DFT results

[r2SCAN ΔSCF on r2SCAN+rVV10 geometries] clean cubic TaN(100) in a distorted geometry, surface Ta atom (bonded to H and 5 N; 0.5 Å below the adsorbate-free surface's top heavy atom) beside reacted HF (split into F (on Ta) and H (on Ta)), areal coverage of 0.65 per square nanometer (remark: its lab check passed, but had no case like this; the thin slab distorts; the surface is metastable, as it has a lower form; the slab is probably too thin, so it may be 0.4 eV off; other products may be lower): ΔE_B(Ta 4f7/2) relative to the substrate line = -0.24 eV, Ta 4f7/2 CLS in the initial-state approximation, relative to the substrate peak = -0.38 eV, Ta 4f7/2 XPS shift due to final-state effects, measured from the substrate's own peak = 0.14 eV